{"formula": "monoclinic Ca₄PAsBr₂", "sg": "P2/m, monoclinic", "xc": "PET-OMAD-S (machine-learned potential)", "atomic volume [Å³ per atom]": 26.7}
{"formula": "monoclinic Ge₂BiSbTe₅", "sg": "Cm, monoclinic", "xc": "DFT-HSE06", "atomic volume [Å³ per atom]": 32.4}
{"formula": "GaAlB3N5", "sg": "R3m", "xc": "BEEF-vdW", "atomic volume [Å³ per atom]": 8.0}
{"formula": "orthorhombic Ta₂ZrC", "sg": "Cmmm, orthorhombic", "xc": "DFT-r2SCAN", "atomic volume [Å³ per atom]": 16.3}
{"formula": "trigonal SnSrSeO₆", "sg": "P312, trigonal", "xc": "PET-OMat-S (machine-learned potential)", "atomic volume [Å³ per atom]": 14.2}
{"formula": "Au4H4SeS3", "sg": "Cm", "case": "-2.4% biaxial strain in the (100) plane", "xc": "r2SCAN+D3(BJ)", "atomic volume [Å³ per atom]": 18.5}
{"formula": "rhombohedral cadmium metastannate", "sg": "R3̄c, rhombohedral", "xc": "DFT-r2SCAN", "atomic volume [Å³ per atom]": 12.3}
{"formula": "trigonal ordered PtSe₁.₂Te₀.₈", "sg": "P3m1, trigonal", "case": "+0.75% uniaxial strain along [11-20]", "xc": "r2SCAN+D3(BJ)", "atomic volume [Å³ per atom]": 22.1}
{"formula": "hexagonal Sc₂AsTe", "sg": "P6₃/mmc, hexagonal", "case": "-3% biaxial strain in the (0001) plane", "xc": "DFT (LDA)", "atomic volume [Å³ per atom]": 20.7}
{"formula": "In7N2P4As", "sg": "R3m", "xc": "DFT-r2SCAN", "atomic volume [Å³ per atom]": 23.0}
{"formula": "Mg4TeS3", "sg": "Cm", "xc": "DFT-HSE06", "atomic volume [Å³ per atom]": 25.1}
{"formula": "monoclinic Nb₂S₅", "sg": "C2/c, monoclinic", "xc": "DFT-PBEsol", "atomic volume [Å³ per atom]": 20.4}